{"compound": "Au substituted at the W position in non-crystalline WSi2", "system": "mean over sites", "method": "RPBE on r2SCAN geometries", "remark": "not checked against measurements; a learned potential made the glass; some hops differ from the host atom's; sites were chosen for an easy hop of the host's atom", "binding energy to a neighboring W vacancy (positive = attractive) [eV]": 0.49, "excess activation energy of vacancy-mediated hopping over W's own (hop barrier difference less vacancy binding) [eV]": -1.77}
{"compound": "Pt substituted at the W position in non-crystalline W4N", "system": "mean over sites", "method": "DFT-r2SCAN", "remark": "not checked against measurements; a learned potential made the glass; some hops don't start from their lowest state; sites were chosen for an easy hop of the host's atom", "binding energy to a neighboring W vacancy (positive = attractive) [eV]": 0.22, "migration barrier into a neighboring W vacancy [eV]": 0.76, "excess activation energy of vacancy-mediated hopping over W's own (hop barrier difference less vacancy binding) [eV]": -0.33}
{"compound": "Ta on W's site in amorphous W64B20N16", "system": "mean over sites", "method": "RPBE on r2SCAN geometries", "remark": "not checked against measurements; a learned potential made the glass; sites were chosen for an easy hop of the host's atom", "binding energy to a neighboring W vacancy (positive = attractive) [eV]": 0.36, "migration barrier into a neighboring W vacancy [eV]": 0.51, "excess activation energy of vacancy-mediated hopping over W's own (hop barrier difference less vacancy binding) [eV]": -0.60}
{"compound": "Ag on W's site in amorphous Ru46W28N26", "system": "mean over sites", "method": "PBEsol on r2SCAN geometries", "remark": "not checked against measurements; a learned potential made the glass; only 2 sites gave a value; sites were chosen for an easy hop of the host's atom", "binding energy to a neighboring W vacancy (positive = attractive) [eV]": -0.17}
{"compound": "Bi substituted at the W position in non-crystalline WSi2", "system": "mean over sites", "method": "RPBE on r2SCAN geometries", "remark": "not checked against measurements; a learned potential made the glass; some hops don't start from their lowest state; some hops differ from the host atom's; sites were chosen for an easy hop of the host's atom", "binding energy to a neighboring W vacancy (positive = attractive) [eV]": 1.05}
{"compound": "K substituted at the W position in non-crystalline W36Si14N50", "system": "mean over sites", "method": "DFT-r2SCAN", "remark": "not checked against measurements; a learned potential made the glass; only 1 site gave a value; sites were chosen for an easy hop of the host's atom", "binding energy to a neighboring W vacancy (positive = attractive) [eV]": 0.89}
{"compound": "Nb substituted at the W position in non-crystalline Ni55W45", "system": "mean over sites", "method": "DFT-r2SCAN", "remark": "not checked against measurements; a learned potential made the glass; only 1 site gave a value; sites were chosen for an easy hop of the host's atom", "binding energy to a neighboring W vacancy (positive = attractive) [eV]": 0.14, "migration barrier into a neighboring W vacancy [eV]": 0.66}